dissociation step *RhCl(PF3)2 → *RhCl(PF3) + *PF3 on Al/Rh(211) with 5.6 Al atoms per nm² already on the surface, slab cell with a surface area of 1.78 nm²
functional: rev-vdW-DF2
remark: this method missed its lab check on clean surfaces' barriers; an adsorbed state may be short-lived; it may split as it lands
activation energy (Ea) relative to the adsorbed reactant state: 0.38 eV

the reaction RuCp2* → Ru(Cp)* + (Cp)* on Al-terminated RuAl(100) precovered with 6.2 CH3 per nm², 1.61 nm² cell
functional: r2SCAN+rVV10//rev-vdW-DF2
remark: the same calculation in rev-vdW-DF2 missed its lab check on clean surfaces' barriers; the saddle has no imaginary mode on a rigid slab; a lower path may have been missed; DFT didn't follow the whole path
activation energy (Ea) relative to the adsorbed reactant state: 2.44 eV
apparent activation energy relative to the gas-phase reactant: 1.62 eV

reaction MoO2(acac)2* → MoO(acac)2* + O* on Mo(110) precovered with 9.1 O per nm², 1.75 nm² cell, acac: acetylacetonate
functional: optB88-vdW//rev-vdW-DF2
remark: the same calculation in rev-vdW-DF2 missed its lab check on clean surfaces' barriers; the saddle is mainly another motion than the bond's breaking
activation energy (Ea) relative to the adsorbed reactant state: 0.41 eV
apparent activation energy relative to the gas-phase reactant: -4.64 eV

Ta(CH3O)(NH3)(ads) → Ta(CH3O)(NH2)(ads) + H(ads) on ε-TaN(10-11) (N termination)
functional: r2SCAN+rVV10//rev-vdW-DF2
remark: the same calculation in rev-vdW-DF2 missed its lab check
activation energy (Ea) relative to the adsorbed reactant state: 0.55 eV

the reaction H2* → 2 H* on Ru(10-15) precovered with 2.4 acac per nm², 1.69 nm² cell, acac: acetylacetonate
functional: rev-vdW-DF2
remark: this method missed its lab check on clean surfaces' barriers; it may split as it lands
activation energy (Ea) relative to the adsorbed reactant state: 0.07 eV

CH2OH* dissociation into CH2* and OH* on Ir(100)
functional: r2SCAN+rVV10//rev-vdW-DF2
remark: the same calculation in rev-vdW-DF2 missed its lab check
activation energy (Ea) relative to the adsorbed reactant state: 0.60 eV

the reaction Al(CH3)3I* → Al(CH3)2I* + CH3* on Al/Cu-terminated θ-CuAl2(101)
functional: optB88-vdW//rev-vdW-DF2
remark: the same calculation in rev-vdW-DF2 missed its lab check
activation energy (Ea) relative to the adsorbed reactant state: 0.65 eV

reaction Hf(CH3)(Cp)* → Hf(Cp)* + CH3* on Hf/N-terminated HfN(100)
functional: RPBE//rev-vdW-DF2
activation energy (Ea) relative to the adsorbed reactant state: 0.94 eV